Computed values

At the r²SCAN level, the (101) surface of MnAl (P4/mmm) (10.7 Å film) shows an electron work function of 4.71 eV.
According to PBEsol+DMFT, Mn on the Co site (Mn_Co) in Al3Co2 (I4/mmm) (1 in every 10 substituted) has a largest paramagnetic-state d-shell local moment at long times of 1.706 μB and a largest instantaneous d-shell moment m_inst of 2.414 μB.